Simulation summary

Within r2SCAN+rVV10, the band of the O-H stretch of weakly hydrogen-bonded OH bonded to Si (the lower in wavenumber of 2 such; one mode per cell) at the reacting site before the step In-O-H* + HfCl4 → In-O-HfCl3* + HCl (earlier: InMe3 binds at O-H and loses Me as CH4, then H2O replaces the grafted group's Me with OH, releasing CH4 (twice)) on alpha-cristobalite SiO2 (101) surface carrying 4.9 × 10¹⁴ single silanols/cm² (lateral cell size 1.6 nm²) (remark: such values missed their lab check in r2SCAN+rVV10) is found to have a wave number (harmonic) of 3715 cm^-1 and a harmonic wavenumber after deuteration (H → D) of 2705 cm^-1.
Within r2SCAN+rVV10, a gain peak (mostly the bend of NH bonded to two Si; the lower in wavenumber of 2 such) in the infrared difference spectrum (after less before, reacting groups only, field normal to the surface, 20 cm-1 line width) of the step N-H* + SiHCl3 → N-SiHCl2* + HCl on β-Si3N4(0001) (NH2: 6.0 nm⁻², NH: 6.0 nm⁻²) (lateral cell size 1.5 nm²) (remark: such values missed their lab check in r2SCAN+rVV10; the product may have lower forms) is found to have a wave number (harmonic) of 1205 cm^-1.
Within GGA-PBEsol, the band of the bend of SiH bonded to three Si (4 modes per cell) at the reacting site before the step O-H* + O-MoO2Cl* → (O)2MoO2* + HCl (earlier: MoO2Cl2 binds at O-H and loses Cl as HCl) on Si(100)-(2×1):H,OH (one of each per dimer, OH at the same end of every dimer in a row) (lateral cell size 1.2 nm²) (remark: another conformer than in r2SCAN+rVV10) is found to have an intensity-weighted band centre (harmonic) of 578 cm^-1.
The band of the antisymmetric Si-C stretch of CH3 bonded to Si (mixed with the rock of CH3 bonded to Si; 2 modes per cell) at the reacting site after the step O-H* + SiMe3Cl → O-SiMe3* + HCl on hydroxylated m-HfO2(-111) surface (OH coverage: 2.3 nm⁻² terminal, 2.3 nm⁻² bridging) (lateral cell size 1.3 nm²) was studied in GGA-PBEsol (remark: such values missed their lab check in r2SCAN+rVV10; the product may have lower forms), where its intensity-weighted band centre (harmonic) equals 659 cm^-1.
The band of the bend of OH bonded to Hf and In (the higher in wavenumber of 2 such; one mode per cell) at the reacting site after the step O-HfCl3* + H2O → O-HfCl2(OH)* + HCl (earlier: HfCl4 binds at O-H and loses Cl as HCl) on InGaZnO4 (amorphous, surface OH: 6.9 nm⁻²) (lateral cell size 1.2 nm²) was studied in GGA-PBEsol (remark: such values missed their lab check in r2SCAN+rVV10; one small patch, and a learned potential made the glass; other bonds also changed, which the equation doesn't show; the product may have lower forms), where its wave number (harmonic) equals 845 cm^-1.
Within r²SCAN, a S–S defect pair (S_Ge–S_Ge) in Ge (at the measured lattice, charge +2, D3d symmetry, local vibrational mode: the 2nd highest of 2, 2-fold degenerate) is found to have a wave number within the harmonic approximation of 303 cm^-1 and a harmonic wavenumber for a supercell of 64 lattice sites with single-k-point sampling of 303 cm^-1.